Task: estimate the HSE06 result for the B_Al defect in normal spinel magnesium aluminium oxide.
Answer: emission FWHM at 300 K for electron capture in charge state +1 0.80 eV

Q: What does RPBE//rev-vdW-DF2 give for I2 on tetragonal WSi2(112) with Si termination (remark: the same calculation in rev-vdW-DF2 missed its lab check; some starts fell apart, so it may be short-lived)?
A: The adsorption energy ΔE_ads (exothermic negative) is -0.77 eV and the formation energy relative to HI(g) and H2(g) is -0.70 eV.

Task: estimate the PBE0-D3(BJ) result for the gas-phase reaction ZnMe(NMe2) → ZnHMe + MeN=CH2 (remark: not checked against measurements).
Answer: one-step enthalpy of the transition state relative to the reactants at 298 K 172.9 kJ/mol and single-step entropy of activation, ΔS‡, at 298 K and 1 bar 2 J/(mol K)

Q: What does optB88-vdW//rev-vdW-DF2 give for the reaction Co(iPr-dad)2(g) + 1/2 Si2H6(g) → CoSi(s) + 2 CH3CH(CH3)NCCHNC(CH3)CH3(g) + 7/2 H2(g) (iPr-dad: 1,4-diisopropyl-1,4-diazabutadiene) (remark: this method missed its lab check, putting depositions too far uphill)?
A: The electronic energy of reaction is 2.60 eV, the Gibbs reaction energy at 200 °C, all gases at 1 bar each is -0.86 eV, the Gibbs reaction energy at 300 °C, all gases at 1 bar each is -1.46 eV and the Gibbs reaction energy at 400 °C, all gases at 1 bar each is -2.07 eV.

Q: What does HSE06 on r2SCAN+rVV10 geometries give for a free-standing (001) slab of polar orthorhombic (Pca21) Hf0.5Zr0.5O2 with 6 cation layers (c-axis polarization, alternating hafnium and zirconium planes, uptake of 3 H2O per face, negative face gaining 1 H⁺ from the positive face, both per 26 Å² cell) (remark: not checked against measurements; some molecules are loosely bound and turn easily; sensitive to the arrangement of H)?
A: The vacuum level offset ΔE_vac (positive polar face minus negative polar face) is 1.06 eV.

Q: What does PBE0-D3(BJ) give for gaseous B(SiH3)3?
A: The B-Si bond length (central atom to ligand) is 1.998 Å, the IAO charge on the central B is -0.46 e and the Bader partial charge on the B centre is -1.71 e.

Task: estimate the DD-RSH-CAM result for Zr on Ti's site in tetragonal PbTiO3 (P4mm).
Answer: only stable charge state q 0.00 e

Q: What does r2SCAN+rVV10 give for an unsupported (010) nanosheet comprising 6 cationic layers of antipolar Pbca-HfO2 (indexing cell 10.0 × 5.2 × 5.0 Å, biaxial strain: +3%, adsorbates: none) (remark: not checked against measurements)?
A: The effective CN in cation plane 1, numbered from the surface inward and averaged over both faces is 4.9, the effective CN in cation plane 2, numbered from the surface inward and averaged over both faces is 6.5 and the effective CN in cation plane 3, numbered from the surface inward and averaged over both faces is 6.7.